Computed values

reaction Ru(CH2CHCH2)2(cod)* → Ru(CH2CHCH2)(CH2CHCH)(cod)* + H* on Ru(0001) precovered with 1.9 CH2CHCH2 per nm², 1.59 nm² cell, cod: 1,5-cyclooctadiene by harmonic transition-state theory on RPBE//rev-vdW-DF2 (remark: any barrier to entering the layer is left out; may be too fast, as any rise to the separated fragments isn't counted) → log10 of the reactive sticking coefficient at 300 °C, neglecting site blocking by the layer -13.5
glassy GeS2, one CO molecule, at one cell's bottleneck, centred 2.52 Å from the nearest atom of the undisturbed glass, closest contact C to S 2.91 Å, at the transition state by r2SCAN+rVV10 (remark: a learned potential made the glass; one of the path's saddles is unconfirmed, so the barrier may be too low) → guest harm. vib. freq. (highest, glass fixed) 2120 cm⁻¹, harmonic vibrational frequency of the guest's 2nd highest mode with the glass atoms frozen 220 cm⁻¹, harmonic vibrational frequency of the guest's 3rd highest mode with the glass atoms frozen 160 cm⁻¹, 4th highest harmonic frequency of the guest (host atoms fixed) 140 cm⁻¹, 5th highest harmonic frequency of the guest (host atoms fixed) 100 cm⁻¹
one Cl guest atom on suspended monolayer graphene with a V2 vacancy in which the 4 rim carbons are replaced by N by RPBE-D3(0) on r2SCAN+rVV10 geometries (remark: barely checked against measurements; a lower site may be missing) → binding energy Eb at the lowest-energy site (with respect to the isolated atom, positive for binding) 0.81 eV, energy relative to ½ Cl2, at its deepest site 0.49 eV, deepest-site energy referenced to an adatom on the defect-free sheet 0.18 eV
non-crystalline Ga2O3, O atom (of a hydroxyl; neighbours Ga at 1.87 Å (which has 4 O), Ga at 1.98 Å (5 O); H at 0.967 Å; 0.97 Å from the defect) at interstitial H (charge +1; as a hydroxyl; nearest metals Ga at 2.4 Å, Ga at 2.4 Å, Ga at 2.8 Å, Ga at 3.0 Å and Ga at 3.3 Å), 1 eV broadening, energy scale calibrated to ZnO's measured peak by r2SCAN with a full core hole (remark: such values missed their lab check; a learned potential made the glass) → onset energy of the oxygen K-edge NEXAFS spectrum at the 0.25 Mb level 534.24 eV, O K-edge XAS centroid (528–548 eV) 539.83 eV, O K-edge XAS peak position (1st of 3 peaks) 535.6 eV, absorption peak position E_peak at the O K edge (peak 2 of 3) 538.8 eV, O K-edge XANES peak position (peak 3 of 3) 540.9 eV
amorphous In-Ga-Zn-O (In:Ga:Zn = 1:4:1), O atom (bonded to 2 In and 1 Ga; 3.80 Å from the defect) at interstitial H (charge +1; as a hydroxyl; nearest metals Ga at 2.3 Å, Ga at 2.6 Å, In at 2.7 Å, Zn at 3.0 Å and Ga at 3.2 Å) by DFT-r2SCAN (remark: such values missed their lab check; a learned potential made the glass) → ¹⁷O quadrupole coupling constant (C_Q) 5.76 MHz, asymmetry parameter η of the electric field gradient tensor 0.19
4H-SiC [P63mc], Al on Si's site next to B on C's site, 4H polytype, charge +1, spin 1/2, on the hexagonal site of Si and the quasi-cubic site of C, about Cs symmetry, nucleus: Si with 3 C at 1.86 to 1.90 Å and 1 B at 1.96 Å, 1.96 Å from the atom with the most spin, mean of 2 alike by DFT-HSE06 (remark: this charge is never the stable one; probably depends on the cell's size; the isotropic part lacks core polarization) → isotropic HFCC of ²⁹Si 13.4 MHz, ²⁹Si anisotropic hyperfine parameter b (with A∥ = a + 2b) -7.81 MHz
tetragonal BaTiO3 [P4mm], Pd on Ba's site by DFT-HSE06 (remark: the perfect host is probably unstable at 0 K; a charge may not be stable) → lowest stable charge state -2 e
N_O near the a-Al2O3/a-InGaZnO4 interface, 0.6 Å into the amorphous InGaZnO4 from interface 2, at a site bonded to 1 Al + 1 Ga + 1 In by HISS (remark: one site in one model; not converged with the cell's size; the same calculation in HSE06 missed its lab check) → spacing of the (q/q−1) and (q+1/q) charge transition levels, U_eff = ε(q/q−1) − ε(q+1/q), at q = 0 0.34 eV
amorphous SiO2 with 4.1 OH per nm², reaction O-H* + O-La(OH)2* → (O)2La(OH)* + H2O (condensation; following O-H* + LaCp3 → O-La(C5H5)2* + CpH and then O-La(C5H5)2* + H2O → O-La(C5H5)(OH)* + CpH and then O-La(C5H5)(OH)* + H2O → O-La(OH)2* + CpH; the grafted La is bonded to two O and three OH of the surface), 1.45 nm² cell by rev-vdW-DF2//r2SCAN+rVV10 (remark: not checked against measurements; one patch of a glass that a learned potential made; other bonds change too; the initial surface has a lower form) → energy of the separated products relative to the initial state 0.43 eV, surface reaction energy before desorption of the gaseous product -0.44 eV
post-reaction complex of the ligand exchange InH(CH3)2 + AlH3 → InH2(CH3) + AlH2(CH3) in the gas phase, singlet by ωB97X-D3(BJ) → MBO(H–Al) for the additional bond between reactants 1 and 2 0.56, net Hirshfeld charge on the first reactant moiety 0.05 e
cassiterite (stannic oxide), substitutional Mo impurity at the Sn site (Mo_{Sn}), charge +1, spin 1/2, about D2h symmetry by r2SCAN on HSE06 geometries → spin population summed over all Mo atoms 0.81 electrons, spin population summed over all O atoms 0.12 electrons, spin population summed over all Sn atoms 0.07 electrons
the reaction SiClOC(CH3)(CHC(CH3)(O))* → SiOC(CH3)(CHC(CH3)(O))* + Cl* on Sc/Si-terminated ScSi(010) (axes c < a < b) by harmonic transition-state theory on r2SCAN+rVV10//rev-vdW-DF2 (remark: the same calculation in rev-vdW-DF2 missed its lab check on barriers) → 200 °C forward rate constant, log10(k/s⁻¹) 12.4, 300 °C forward rate constant, log10(k/s⁻¹) 12.5, 400 °C forward rate constant, log10(k/s⁻¹) 12.6, log10 of the reverse reaction rate per site in s⁻¹ at unit coverages and 300 °C 4.1
amorphous In-Zn oxide (In:Zn = 1:2), O atom (bonded to 2 In and 2 Zn at 1.97 to 2.28 Å), defect-free, quenched sample 3 by LAK on r2SCAN geometries (remark: such values missed their lab check; a learned potential made the glass) → ¹⁷O quadrupole coupling constant (C_Q) 2.53 MHz
adsorbed HI on Rh(111) with preadsorbed Cl at 6.0 atoms/nm², 1.01 nm² cell by RPBE//rev-vdW-DF2 (remark: the same calculation in rev-vdW-DF2 missed its lab check on clean surfaces; an adsorbed state may be short-lived) → ΔE_ads relative to the clean surface (positive = weaker adsorption) 0.14 eV
decomposition of adsorbed HCHO to adsorbed CH2 and adsorbed O on silicon-terminated HfSi(210) (indexed with b < c < a) by r2SCAN+rVV10//rev-vdW-DF2 (remark: not checked against measurements) → surface reaction energy ΔE, each adsorbate in its own cell -1.75 eV
bare In0.5Ga0.5As(110), intact adsorbed O2, coverage 0.69 per nm² by r2SCAN on r2SCAN+rVV10 geometries (remark: the alloy is an ordered stand-in; a bond of the surface opens) → adsorbate-induced vacuum level shift relative to the adsorbate-free surface 0.05 eV
SiF3N(CH3)2(ads) → N(CH3)2(ads) + SiF3(ads) on Mo/Si-terminated t-MoSi2(110) by rev-vdW-DF2 (remark: not checked against measurements) → surface reaction energy ΔE, each adsorbate in its own cell -0.51 eV
the reaction Co(CO)3(NO)* → Co(CO)3* + NO* on Co/Si-terminated CoSi(100) precovered with 12.8 H per nm², 1.17 nm² cell by RPBE//rev-vdW-DF2 (remark: the layer rearranges into a higher form than its reference, and a lower one may exist; only an estimate, as no saddle converged; further bonds break past the saddle) → transition-state level on the energy profile, with the gas-phase reactant as zero 2.04 eV
monoclinic ZrO2 [P21/c], Cl on O's site next to Ga on Zr's site, in its lowest form at each charge by DFT-r2SCAN (remark: not checked against measurements) → relaxation volume at charge -2, Fermi level at the top of the valence band 9.7 Å^3, relaxation volume (charge state -2, electron reservoir at the CBM) 9.4 Å^3, biaxial strain coefficient of the formation energy ((001) plane, tensile strain positive) in charge state -2, Fermi energy at the valence-band maximum -145 meV/%, slope of defect formation energy vs. tensile strain, uniaxial stress along [100], charge -2, Fermi level at the valence band edge -68 meV/%
H/Ge(100)-(2×1) (1 ML, one H per dimer atom), O atom (in Cl2MoO2; bonded to Mo, and to Ge of the surface) of reacted MoO2Cl2 (inserted into a surface Ge-Ge bond), coverage 0.78 per nm² by HSE06 ΔSCF on r2SCAN+rVV10 geometries (remark: not checked against measurements; other products may be lower; less sure, as electrons probably drifted into a level that the hole pulls down) → ΔBE(O 1s) vs. O bonded to Mo in MoO2Cl2(g) -2.75 eV
gas-phase dissociative ionization e⁻ + Sn(OEt)4 → Sn(OEt)3⁺ + OEt + 2 e⁻ by B2GP-PLYP-D3(BJ)//ωB97X-D3(BJ) (remark: not checked against measurements; a structure keeps a stray imaginary mode) → thermochemical threshold at 0 K 10.37 eV
H-covered Ge(001)-2×1, reaction H* + H* → H2(g) (recombinative desorption) at neighbouring atoms of two dimers in one row (Ge-H and Sn-H), 2.56 nm² cell by rev-vdW-DF2//r2SCAN+rVV10 (remark: not checked against measurements) → reaction energy including product desorption 0.77 eV, ΔEr to the adsorbed product state, prior to desorption 0.71 eV, energy of desorption of the gaseous product 0.06 eV
pristine Ir(111), ordered monolayer of the thiol C11H22S (R-SH → RS* + ½ H2, R = undec-10-enyl), 5.24 molecules per nm², 1 per cell by r2SCAN+rVV10 on rev-vdW-DF2 geometries (remark: not checked against measurements) → work function of the bare surface 5.64 eV
hydroxylated (-111)-oriented monoclinic HfO2 surface with 2.3 × 10¹⁴ terminal and 2.3 × 10¹⁴ bridging OH per cm², band of the O-H stretch of OH bonded to Hf and Ru (one mode per cell) at the reacting site after the step O-H* + Ru(EtCp)(dmpd) → O-Ru(EtCp)* + Hdmpd (dmpd = 2,4-dimethylpentadienyl), 1.3 nm² cell by r2SCAN+rVV10 (remark: such values missed their lab check in r2SCAN+rVV10; the product may have lower forms) → harmonic frequency 3830 cm⁻¹, fundamental frequency in the Morse oscillator model 3640 cm⁻¹, harmonic wavenumber ν̃ of the deuterated analogue (D instead of H) 2788 cm⁻¹